First-principles data

Crystal & Space group & Functional & Mean atomic volume [Å^3/atom] \\
\hline
NaCdP & P4/nmm & r2SCAN+rVV10 & 21.7 \\